Computed values

At the level of a mean-field microkinetic model on RPBE//rev-vdW-DF2 (worse than guessing on published processes), thermal ALD of TiAl on Al-terminated γ-TiAl(110) from Ti(N(CH3)2)2Cl2, then Al(C2H5)3 (doses: 10 Pa for 2 s then 100 Pa for 10 s, with 5 s purges) (remark: this model missed its lab check; growth from the precursor alone may be false; the model has no sink for the precursor's carbon, so any that stays limits growth; saturation is unsure, as dense layers rebuild the surface; no growth of TiAl, with solid TiC favoured; that may be false, as this functional puts deposition too far uphill) shows a net areal density of Al atoms added per cycle at 100 °C of 0.00 atoms/nm², a net areal density of Ti atoms added per cycle at 100 °C of 0.00 atoms/nm², a net areal density of Al atoms added per cycle at 200 °C of 0.00 atoms/nm² and a net areal density of Ti atoms added per cycle at 200 °C of 0.00 atoms/nm². According to HSE06 hybrid DFT, a Ta atom occupying a Si lattice site (TaSi) in 4H-SiC (4H polytype, charge -1, spin 1, on the quasi-cubic site of Si, about C3v symmetry, nucleus: Si with 4 C at 1.84 to 1.92 Å, 2.89 Å from the atom with the most spin, mean of 3 alike) (remark: the isotropic part lacks core polarization) has a ²⁹Si isotropic hyperfine coupling constant of -26.6 MHz and an anisotropic ²⁹Si hyperfine constant b (A∥ = a + 2b) of -0.45 MHz. At the HSE06 hybrid DFT level, Au on Ga's site in β-Ga2O3 (space group C2/m) (charge +1, spin 1/2, on the Ga site with 6 O at a mean 2.00 Å, about C1 symmetry, nucleus: O with 3 Ga at 1.92 to 2.15 Å and 1 Au at 2.03 Å, 2.03 Å from the atom with the most spin) shows a principal component of A(¹⁷O) with the smallest absolute value of -7.30 MHz, a principal component of A(¹⁷O) with the second-largest magnitude of -7.50 MHz, a largest-magnitude principal value of the ¹⁷O hyperfine tensor of -24.0 MHz and a core contribution to the ¹⁷O Fermi contact term of 4.10 MHz. At the r2SCAN meta-GGA level, an O atom (of a hydroxyl; neighbours Ga at 1.90 Å (which has 5 O), In at 2.09 Å (6 O); H at 0.983 Å; 0.98 Å from the defect) at interstitial H (charge +1; as a hydroxyl; nearest metals Ga at 2.5 Å, Ga at 2.6 Å, Ga at 2.6 Å, Zn at 2.7 Å and In at 2.8 Å) in amorphous mixed oxide of indium, gallium and zinc in the atomic proportions 2:3:1 (remark: not checked against measurements; a learned potential made the glass; without the cell's charged background, about 0.2 eV higher per unit of positive charge; with the core hole its sign may differ) shows an initial-state oxygen 1s core-electron binding energy minus its mean value in the film without defects of 0.23 eV and an O 1s binding energy shift in the initial-state approximation, relative to the same atom without the defect of 1.03 eV.